Simulation summary

| Compound | Space group | experiment | Method | Bulk modulus [GPa] |
|---|---|---|---|---|
| monoclinic Cd8MgSnS2Te4Se4 | P2/m, monoclinic | - | PET-OMat-S (machine-learned potential) | 45 |
| Sr3CaSc2Ag8Ge6 | Fmm2 | - | PET-MAD-S 1.6 (machine-learned potential) | 64 |
| orthorhombic HfTaSi | Ima2, orthorhombic | - | PBEsol | 185 |
| orthorhombic MoW2Pt6Cu3 | Cmmm, orthorhombic | - | EAM (force field) | 190 |
| tetragonal MnFe2Ge | I4/mmm, tetragonal | - | PBEsol | 244 |
| monoclinic Sc4SbTeS2 | P2/m, monoclinic | - | r2SCAN | 84 |
| tetragonal GaP | P42/mnm, tetragonal | GaP (zincblende, F-43m): bulk modulus 87.4 GPa (EXAFS) | r2SCAN | 81 |
| monoclinic Nb2V2C3 | C2/m, monoclinic | - | PET-OMat-S (machine-learned potential) | 220 |
| monoclinic Ga3Al3Sb2PAs3 | Cm, monoclinic | - | PET-OMAD-S (machine-learned potential) | 62 |
| CaH2PbO2Br2 | Cm | - | MACE-MPA-0 (machine-learned potential) | 26 |
| Y3Rh2AgIn3 | P-62m | - | PBEsol | 98 |
| hexagonal Cs3AuO | P63/mmc, hexagonal | - | r2SCAN | 11 |